DFT results

CoO$_{8}$Cl$_{2}$ (R-3), sheet, 1L by DFT-LDA (remark: doubtful: it includes the strain energy of another functional's geometry) -> energy of formation -0.32 eV per atom
Sb$_{5}$Se$_{8}$ (F-43m), substitutional Cl impurity at the Se site (3-fold site), 1 out of 32 by r2SCAN meta-GGA -> mean distance from the doped site to its 3 nearest neighbours 2.953 Å